{"compound": "trigonal ZrUPN2", "space_group": "#156", "method": "r2SCAN meta-GGA", "heat of formation [eV per atom]": -1.60}
{"compound": "hexagonal In3AgCu2Mg3", "space_group": "#189", "method": "r2SCAN meta-GGA", "plasma frequency ωp [eV]": 6.48, "root mean square (RMS) electron velocity on the Fermi surface [×10⁵ m/s]": 10.1, "ρ0 × λ [×10⁻¹⁶ Ω m²]": 12.5, "lowest plasma frequency ωp [eV]": 6.00, "max. plasma freq. [eV]": 7.35, "product of resistivity and electron mean free path along the most favourable axis [×10⁻¹⁶ Ω m²]": 10.2}
{"compound": "monoclinic SrCCl", "space_group": "#12", "method": "r2SCAN meta-GGA", "mh at 2° to the (100) plane normal [mₑ]": 1.9, "hole mass along the b-axis [mₑ]": 4.6}
{"compound": "rhombohedral UInTl2I6", "space_group": "#146", "method": "r2SCAN+U", "heat of formation [eV per atom]": -0.91}
{"compound": "AlGeI", "space_group": "Cmcm", "method": "r2SCAN+rVV10", "heat of formation [eV per atom]": -0.30}
{"compound": "orthorhombic TaUN2", "space_group": "#62", "method": "r2SCAN meta-GGA", "2p-projected electron count per N site in the occupied bands": 3.9, "EF-referenced center of mass of the occupied N 2p partial DOS [eV]": -5.14}
{"compound": "monoclinic Eu4B4O11F2", "space_group": "#15", "method": "r2SCAN meta-GGA", "net spin moment [μB/atom]": 1.14}
{"compound": "monoclinic USc2K2Te6", "space_group": "#12", "method": "r2SCAN+rVV10", "effective electron mass in the a direction [mₑ]": 3.6, "electron effective mass along [010] [mₑ]": 6.2}
{"compound": "tetragonal BiSnSr4", "space_group": "#123", "method": "r2SCAN meta-GGA", "logarithmic volume derivative of the magnetic moment": 0.65, "incompressibility K [GPa]": 27.4}
{"compound": "monoclinic Zn2Cu2IrNi2", "space_group": "#12", "system": "193Ir Mössbauer spectroscopy", "method": "r2SCAN meta-GGA", "Ir Mössbauer shift δ (w.r.t. Ir metal) [mm/s]": 0.12}
{"compound": "cubic AlW6Ge", "space_group": "#200", "method": "r2SCAN meta-GGA", "imaginary part of the dielectric constant due to interband transitions at 0.5 eV": 45, "imaginary part of the dielectric constant due to interband transitions at 0.75 eV": 48, "imaginary part of the dielectric constant due to interband transitions at 1 eV": 35, "imaginary part of the dielectric constant due to interband transitions at 1.25 eV": 18, "imaginary part of the dielectric constant due to interband transitions at 1.5 eV": 16, "imaginary part of the dielectric constant due to interband transitions at 2 eV": 29}
{"compound": "rhombohedral Al6Ga12Mg", "space_group": "#148", "method": "r2SCAN meta-GGA", "heat of formation [eV per atom]": 0.08}
{"compound": "orthorhombic ScYGdSbO7", "space_group": "#74", "method": "HSE06 hybrid DFT", "calculated minimum vertical gap between the valence and conduction bands [eV]": 4.94, "calculated band gap including spin-orbit coupling [eV]": 4.77}
{"compound": "orthorhombic SnPd3Mg2", "space_group": "#65", "method": "r2SCAN meta-GGA", "remark": "metallic, and in good metals electrons carry most of the heat", "bulk modulus divided by modulus of rigidity": 3.13, "speed of sound (longitudinal) [km s⁻¹]": 4.48, "shear sound velocity [km s⁻¹]": 2.12, "Debye sound velocity vD [km s⁻¹]": 2.39, "TD [K]": 279, "minimum lattice thermal conductivity κ_min [W/m·K]": 0.75}
{"compound": "tetragonal VScGe", "space_group": "#139", "method": "r2SCAN meta-GGA", "Vzz(Sc) [×10²¹ V/m²]": -1.15, "η of the EFG at Sc": 0.00, "absolute value of the nuclear quadrupole coupling constant of scandium [MHz]": 6.11, "highest NQR transition frequency for Sc [MHz]": 1.31, "Vzz(V) [×10²¹ V/m²]": 0.40, "η of the EFG at V": 0.03}
{"compound": "orthorhombic Ti5Hf", "space_group": "#71", "method": "r2SCAN meta-GGA", "average Bader volume of Hf [Å³]": 23.2, "average Bader volume of Ti [Å³]": 17.1}
{"compound": "tetragonal CuLaSrTlO5", "space_group": "#99", "method": "r2SCAN meta-GGA", "in-plane (ab) electron effective mass [mₑ]": 0.98, "electron mass parallel to the c-axis [mₑ]": 25}
{"compound": "monoclinic Am3Rb2O6", "space_group": "#12", "method": "r2SCAN meta-GGA", "unsigned on-site spin magnetic moment (Am, w/ SOC) [μ_B]": 4.98, "net μ_spin (SOC) [μB per formula unit]": 16.50}
{"compound": "monoclinic V4YbO8", "space_group": "#14", "method": "r2SCAN+U", "average Bader volume of Yb [Å³]": 12.3, "average Bader volume of V [Å³]": 7.6, "average Bader volume of O [Å³]": 12.3}
{"compound": "NiAu2(NH3)2(CN)4", "space_group": "C2/c", "method": "HSE06 hybrid DFT", "calculated VBM–CBM gap [eV]": 2.20}
{"compound": "hexagonal In3Zn2Sc3", "space_group": "#189", "method": "r2SCAN meta-GGA", "CIE 1976 lightness": 78, "CIELAB a* (+ red, − green)": -2, "yellowness (b*)": 9, "colour coordinate C* (CIELAB)": 9}
{"compound": "tetragonal Ga2Ir2Mg", "space_group": "#127", "method": "r2SCAN meta-GGA", "modulus of rigidity (G) [GPa]": 62.2, "E [GPa]": 167, "ν": 0.34, "mass per unit volume [g/cc]": 11.9, "incompressibility K [GPa]": 179, "universal elastic anisotropy index": 0.58}
{"compound": "triclinic PtI4O12", "space_group": "#2", "method": "r2SCAN+rVV10", "5d-projected electron count per Pt site in the occupied bands": 7.5, "occupied Pt 5d band center relative to the valence band maximum [eV]": -3.49, "5p-projected electron count per I site in the occupied bands": 2.2, "occupied I 5p band center relative to the valence band maximum [eV]": -5.39, "2p-projected electron count per O site in the occupied bands": 4.8, "occupied O 2p band center relative to the valence band maximum [eV]": -2.88}
{"compound": "tetragonal Ag3La4Si", "space_group": "#123", "method": "r2SCAN meta-GGA", "Vzz(Si) [×10²¹ V/m²]": 1.49, "η of the EFG at Si": 0.00}